First-principles data

At the DFT (LDA) level, BiLaO6ScTi (space group Pm, monoclinic) (remark: doubtful) shows a density of states N(E) averaged over approximately E_F ± 0.4 eV of 0.046 states/eV per atom.